gold gallium antimonide (Au2GaSb) (space group R3m); r²SCAN-L; formation enthalpy: -0.05 eV/atom
W-Pt compound WPt (space group Pmma); BLYP (remark: doubtful: it includes the strain energy of another functional's geometry); formation enthalpy: -0.13 eV/atom
calcium magnesium nitride (Ca3Mg3N4) (space group C2); DFT (r2SCAN); formation enthalpy: -0.82 eV/atom
barium zirconium tin oxide (Ba2ZrSnO6) (space group I4/m); DFT (PBEsol); formation enthalpy: -2.91 eV/atom
Ca-Cu-Zn compound Ca2CuZn6 (space group P-3m1); hybrid DFT (HSE06); formation enthalpy: -0.17 eV/atom
Sc2AsSe (space group Pmmn); DFT (PBEsol); formation enthalpy: -1.59 eV/atom
gold indium bismuth antimonide (Au2In2BiSb) (space group P-4m2); r²SCAN+SOC; formation enthalpy: -0.10 eV/atom
H2P2ZrO6 (space group P-3m1); RPA@r²SCAN; formation enthalpy: -2.26 eV/atom
In3Ga2AsBi4 (space group R3m); DFT (PBEsol); formation enthalpy: 0.03 eV/atom
K3NaAg2Te3 (space group Amm2); r²SCAN+D4; formation enthalpy: -0.83 eV/atom
barium arsenide (space group P-3m1); DFT-LDA; formation enthalpy: -1.08 eV/atom
Cu-Ni-Al compound Cu2NiAl3 (space group P4/mmm); hybrid DFT (HSE06); formation enthalpy: -0.39 eV/atom
LaYGeMoO8 (space group I-4); r²SCAN+D3(BJ); formation enthalpy: -2.91 eV/atom
potassium mercury lead oxide (K2HgPbO4) (space group P2/m); DFT (PBEsol); formation enthalpy: -1.06 eV/atom
silver tin antimonide (AgSnSb) (space group F-43m); PET-OMat-S+D3(BJ) (machine-learned potential); formation enthalpy: 0.04 eV/atom
CaHg4S3Te2 (space group R3m); DFT-LDA (remark: doubtful: it includes the strain energy of another functional's geometry); formation enthalpy: -0.36 eV/atom
cesium calcium arsenide (CsCa4As3) (space group P4/mmm); DFT (PBEsol); formation enthalpy: -0.91 eV/atom
La2SbO2 (space group I4/mmm); MS1; formation enthalpy: -2.84 eV/atom
OsOCl2 (space group Immm); vdW-DF-cx; formation enthalpy: -1.04 eV/atom
cadmium bromide (CdBr3) (space group C2); hybrid DFT (HSE06); formation enthalpy: -0.80 eV/atom
gallium phosphide (GaP3) (space group R-3m); optPBE-vdW; formation enthalpy: -0.09 eV/atom
Cu-In compound Cu3In4 (space group R-3m); DFT-LDA (remark: doubtful: it includes the strain energy of another functional's geometry); formation enthalpy: 0.05 eV/atom
Pd-Ga compound Pd2Ga3 (space group P-3m1); DFT (r2SCAN); formation enthalpy: -0.54 eV/atom
chromium silver telluride (CrAgTe4) (space group P2/m); PET-OMat-S (machine-learned potential) (remark: not the ground state); formation enthalpy: -0.11 eV/atom
titanium niobium nitride (TiNbN2) (space group Pmma); PET-OMat-S (machine-learned potential); formation enthalpy: -1.37 eV/atom
Hf-W-Pt compound HfWPt4 (space group Pmmm); vdW-DF-cx; formation enthalpy: -0.68 eV/atom
Mg-Zn-Ni-In compound Mg3ZnNi2In3 (space group P-62m); r²SCAN+rVV10; formation enthalpy: -0.08 eV/atom
gallium(II) sulfide (space group Fmm2); rVV10; formation enthalpy: -0.75 eV/atom [expt.: GaS (P63/mmc): formation enthalpy = -46.4 kcal/mol, or -1.01 eV/atom (298 K, combustion calorimetry)]
SrLaPt2Sb2 (space group P-3m1); OFR2; formation enthalpy: -1.15 eV/atom
Ra4AsP3H4 (space group R3m); PBEsol+SOC (remark: doubtful: it includes the strain energy of another functional's geometry); formation enthalpy: -0.64 eV/atom
PbSbO2I (space group P21/m); DFT-LDA; formation enthalpy: -1.25 eV/atom
Ti-Os-In compound TiOsIn2 (space group F-43m); DFT (r2SCAN); formation enthalpy: 0.06 eV/atom